* Al4Ni3Ru(1 1 0) (P4/mmm), 4.2 Å thick: r²SCAN γ_surf 1.99 J/m²